According to MACE-MPA-0 (machine-learned potential), dibarium germanate (space group I4/mmm) (+2% axial strain in the [001] direction) has an energy relative to the unstrained cell of 2.205 meV/atom and a uniaxial stress, positive in tension of 2.176 GPa.

At the DFT (r2SCAN) level, Mg3CdTe4 (space group P-43m) (-1% axial strain in the [111] direction) shows an energy relative to the unstrained cell of 0.555 meV/atom and a uniaxial stress, positive in tension of -0.490 GPa.